Ba5Ga2Se8 (Cmce)
functional: r²SCAN+rVV10
m_e*: 0.59 m_0

Cl3I4Sc3Se (P3m1)
functional: r²SCAN+rVV10
m_e*: 1.90 m_0

C2H10CdCl4N2 (P21/c)
functional: r²SCAN+rVV10
m_e*: 0.61 m_0

SrCa2F6 (I4/mmm)
functional: r2SCAN meta-GGA
m_e*: 0.61 m_0

Ga2SSe2 (I41md)
functional: r²SCAN+rVV10
m_e*: 0.43 m_0

LiS4ScTe (Imma)
functional: r2SCAN meta-GGA
m_e*: 0.34 m_0

S28Si5Y12 (P1)
functional: r2SCAN meta-GGA
m_e*: 2.10 m_0

BaI4K2 (C2/m)
functional: r²SCAN+rVV10
m_e*: 0.79 m_0

Bi3BO6 (Pnma)
functional: r2SCAN meta-GGA
m_e*: 1.10 m_0

Cs2Sr3I8 (C2/m)
functional: r²SCAN+rVV10
m_e*: 0.43 m_0

F8K3Rb3Zn (R-3m)
functional: r2SCAN meta-GGA
m_e*: 0.62 m_0

F6SnTi (Fm-3m)
functional: r2SCAN meta-GGA
m_e*: 23.00 m_0

potassium ruthenate (Pnma)
functional: r2SCAN meta-GGA
m_e*: 42.00 m_0

Li3Np2Se6Y (C2/m)
functional: r2SCAN meta-GGA
m_e*: 0.37 m_0

FeGeOSe (Pca21)
functional: r²SCAN+rVV10
m_e*: 4.20 m_0

Cs2MgBr4 (I4/mmm)
functional: r²SCAN+rVV10
m_e*: 0.38 m_0

CeO4SrV (I4mm)
functional: r²SCAN+U
m_e*: 0.85 m_0

potassium hexafluoroaurate (R-3m)
functional: r2SCAN meta-GGA
m_e*: 3.70 m_0

Cl6I2In3U (C2/m)
functional: r²SCAN+U
m_e*: 0.63 m_0

CuO4PdSc (Imma)
functional: r2SCAN meta-GGA
m_e*: 0.95 m_0

Mg2SeTe (Cm)
functional: r²SCAN+rVV10
m_e*: 0.22 m_0

AuO6Yb3 (P-1)
functional: r2SCAN meta-GGA
m_e*: 40.00 m_0

Cl2CsNaO8 (R-3m)
functional: r2SCAN meta-GGA
m_e*: 0.59 m_0

vanadium tetrabromide (P-42m)
functional: r²SCAN+U+rVV10
m_e*: 5.10 m_0